SevenNet-l3i5 (machine-learned potential) predicts that Pb₂TiSnO₆ [P4/mmm, no. 123] has a formation enthalpy of -1.8 eV atom⁻¹.
r²SCAN gives CSiO₄ [I4̄, no. 82] (remark: doubtful: it includes the strain energy of another functional's geometry) a formation enthalpy of -2.0 eV atom⁻¹.
PET-OMAD-S (machine-learned potential) gives Cd₃NSb [Pmmm, no. 47] a formation enthalpy of 0.3 eV atom⁻¹.
PBE gives PrMn₆Ge₄Si₂ [P6/mmm, no. 191] a formation enthalpy of -0.3 eV atom⁻¹.
vdW-DF-C09 predicts that HfZrN₂ [P4/mmm, no. 123] (remark: doubtful: it includes the strain energy of another functional's geometry) has a formation enthalpy of -2.2 eV atom⁻¹.
SevenNet-l3i5 (machine-learned potential) predicts that SrCaSn2O6 [P4/mmm] has a formation enthalpy of -2.1 eV atom⁻¹.
PBE gives WMoSe₂Te₂ [P6̄m2, no. 187] (remark: doubtful: it includes the strain energy of another functional's geometry) a formation enthalpy of -0.3 eV atom⁻¹.
LDA predicts that Zn2SnGeO6 [R3] (remark: doubtful: it includes the strain energy of another functional's geometry) has a formation enthalpy of -1.9 eV atom⁻¹.
PBEsol predicts that Sc₄AlInN₆ [Pm, no. 6] has a formation enthalpy of -1.5 eV atom⁻¹.
LDA gives TlPbI₃ [Cmcm, no. 63] a formation enthalpy of -0.9 eV atom⁻¹.
WC gives CsKClI [R3m, no. 160] (remark: doubtful: it includes the strain energy of another functional's geometry) a formation enthalpy of -1.8 eV atom⁻¹.
PET-OMat-S (machine-learned potential) gives BiSb [F4̄3m, no. 216] a formation enthalpy of 0.3 eV atom⁻¹.